Calculated properties

Crystal	Symmetry	System	Method	Remark	Mean density of states in a window of roughly ±0.2 eV centred on EF [states/eV per atom]
CrTi2MoN4	P3m1, No. 156	(11-20) slab, 7.0 Å film	GGA-PBEsol	doubtful: the average over energy may be far from the value at the Fermi level itself, and can even change the other way	0.620